Computed values

## gaseous CrO2(OEt)2⁺, doublet, cation of: diethoxodioxochromium
ωB97X-D3(BJ) results
remark: the ion is at best metastable
Hirshfeld charge on Cr: 0.85 e
Hirshfeld atomic charge of each terminal O bound to the Cr centre: -0.21 e
least positive Hirshfeld charge on one ethoxo ligand: 0.13 e
most positive Hirshfeld charge on one ethoxo ligand: 0.45 e
net Hirshfeld spin population at the Cr site: -0.09
integrated spin density per monoatomic O ligand of the central Cr (Hirshfeld partitioning): 0.07

## gaseous Cr(C6H6)(CO)3⁻, doublet, anion of: (benzene)tricarbonylchromium
ωB97X-D3(BJ) results
remark: the ion is at best metastable
Hirshfeld charge on Cr: 0.23 e
Hirshfeld charge on the benzene ligand: -0.45 e
lowest net charge of one carbonyl ligand from Hirshfeld population analysis: -0.27 e
most positive Hirshfeld charge on a single CO ligand: -0.25 e
net Hirshfeld spin population at the Cr site: 0.24
Hirshfeld spin population on the benzene ligand: 0.81